Computed values

| crystal | space group | method | remark | result |
|---|---|---|---|---|
| ScTiW4 | F-43m | DFT-PBEsol | - | orientationally averaged unscreened plasma frequency 4.114 eV; (ρλ)_avg over directions 14.93 10⁻¹⁶ Ω m²; Voigt-Reuss-Hill Poisson ratio ν_VRH 0.328; polycrystalline longitudinal elastic wave velocity v_l 4.959 km s⁻¹; speed of sound (shear waves, polycrystal) 2.508 km s⁻¹; θ_D from elastic constants 323.0 K |
| Z-phase TaCrN | P4/nmm | HISS | without LO-TO splitting | ω_max(Γ) 636 cm-1 |
| Al9Y2Ca | #166 | revTPSS | doubtful: it includes the strain energy of another functional's geometry | formation energy per atom -0.3 eV per atom |
| Ni2AuAg | Fm-3m | GAM | - | magnetic moment per atom 0.1 Bohr magnetons per atom |